Calculated properties

[M06-SX] Cd1 Mg2 O3 (space group P4/nmm, #129): computed minimum vertical band gap = 3.358 eV
[evGW@r2SCAN] As1 La2 Nb1 O8 (space group I-4m2, #119): computed minimum vertical band gap = 7.880 eV
[r2SCAN] P1 Pd1 Ru1 (space group P4/nmm, #129), in the CoPdP lattice: (ρλ)_c = 14.92 10⁻¹⁶ Ω m²
[r2SCAN+rVV10] Ti2GaN (space group R-3m), at 10 GPa: density of electronic states g(E) within roughly 0.2 eV on either side of the Fermi level = 0.361 states/eV per atom, average Fermi velocity = 3.863 10⁵ m/s
[PBEsol] Ca1 Pt1 Si2 (space group P63/mmc, #194): B_0 = 79 GPa
[r2SCAN] tetragonal scheelite bismuth vanadate (space group I41/a, #88), -2% isotropic strain within the (001) plane: a = 5.019 angstrom, lattice parameter c = 11.89 angstrom, ρ = 7.185 g cm⁻³, average nearest-neighbor distance = 1.828 angstrom, minimum first-shell coordination distance d_min of O = 1.717 angstrom, largest O–ligand distance in the first coordination shell = 1.717 angstrom [observed: unstrained BiVO4 (pucherite, Pbcn): density 6.57 g/cm³ (calculated from X-ray cell); unstrained BiVO4 (tetragonal scheelite type, I41/a): a = 5.147, c = 11.722 Å]
[evGW0@PBEsol] Cd4 Hg1 Se6 Zn1 (space group P1, #1): computed band gap = 0.95 eV
[GFN1-xTB (tight binding)] B3 beryllium selenide, -2.4% isotropic strain within the (111) plane: volume = 16.3 A^3/atom
[r2SCAN] zinc (Zn) (space group C2/m, #12): shortest interatomic distance involving Zn = 2.581 angstrom
[r2SCAN+D3(BJ)-ATM] AgIn5S4Se4 (space group P-42m): formation energy = -0.69 eV atom⁻¹
[SCAN] Cu4 In1 Nb1 (space group F-43m, #216): computed band gap = 0.00 eV
[PET-OMAD-S (machine-learned potential)] Ge1 Si5 Sn2 (space group Cmm2, #35): volume = 23.5 A^3/atom
[MS0] Hg1 Mn4 S2 Te3 (space group R3m, #160) (remark: not the ground state): net magnetic moment μ = 2.00 μ_B/atom
[PBEsol] Ba1 Sr1 Te2 (space group R3m, #160): volume = 39.0 A^3/atom
[PBEsol+DMFT] La2 Mn2 O3 Te2 (space group I4/mmm, #139), -2.4% isotropic strain within the (100) plane: largest screened d-shell local moment in the paramagnetic phase = 4.766 μ_B, highest instantaneous on-site magnetic moment of the d electrons = 4.791 μ_B
[HSE06] Cr1 O2 Sb2 Te3 (space group I4/mmm, #139), in the Sb2CrO2Se3 lattice: computed band gap = 0.00 eV
[r2SCAN] Cd1 Hg1 Mg1 Te4 Zn1 (space group Cm, #8), -1% isotropic strain within the (010) plane (remark: without LO-TO splitting): highest optical phonon frequency at Γ = 258 cm-1
[PBEsol] Cd1 O6 S1 Ti1 (space group P312, #149): second-order elastic constant C33 = 160.3 GPa, second-order elastic constant C44 = 33.75 GPa, polycrystalline Poisson's ratio ν (Hill average) = 0.334, polycrystalline P-wave velocity = 6.565 km/s, aggregate shear-wave velocity V_S = 3.280 km/s, Debye characteristic temperature from elastic data = 496.4 K
[PET-OMat-S (machine-learned potential)] Nb2 Ni1 Ru1 (space group P4/mmm, #123) (remark: without LO-TO splitting): highest optical phonon frequency at Γ = 245 cm-1
[r2SCAN] Cd1 Mg2 Se6 Zn3 (space group P3m1, #156), in the Mg2CdZn3S6 lattice (remark: without LO-TO splitting): highest optical phonon frequency at Γ = 397 cm-1
[MS-PBEl] Ca4 Mg1 Te5 (space group Immm, #71): volume = 32.3 A^3/atom
[LDA] Al2 B1 N1 P2 (space group Cm, #8) (remark: doubtful: it includes the strain energy of another functional's geometry): formation energy = -0.75 eV atom⁻¹
[PBEsol] AuNi5Sn2 (space group I4/mmm): formation energy = -0.15 eV atom⁻¹
[HSE06] Ge1 Si4 Sn1 (space group P3m1, #156), uniaxial strain ∥ [0001]: -0.8%: volume = 22.6 A^3/atom
[PBEsol] Ca3 Mg1 O1 (space group Pm-3m, #221): volume = 23.8 A^3/atom
[PET-OMat-S (machine-learned potential)] Cd2 Se3 Zn1 (space group Cc, #9): formation energy = -0.65 eV atom⁻¹
[vdW-DF-cx] rutile iridium oxide: computed band gap = 0.00 eV [observed: band gap 0 eV (rutile, metallic, no gap)]
[PET-MAD-S 1.6 (machine-learned potential)] La2 Pd1 Rh3 Ti4 (space group Amm2, #38): formation energy = -0.64 eV atom⁻¹
[SCAN+rVV10] Ag1 Cu1 Sn2 (space group P4/mmm, #123) (remark: doubtful): density of electronic states g(E) within roughly 0.2 eV on either side of the Fermi level = 0.299 states/eV per atom, average Fermi velocity = 10.39 10⁵ m/s
[PET-OMat-S (machine-learned potential)] F6 Rh1 Sb1 (space group R-3, #148): lowest zone-centre optic mode frequency (negative when imaginary) = 76.04 cm-1
[PBEsol] K1 Se8 (space group I-4m2, #119): formation energy = -0.07 eV atom⁻¹
[PET-MAD-S 1.6 (machine-learned potential)] As3 In6 P2 Sb1 (space group P3m1, #156): volume = 28.5 A^3/atom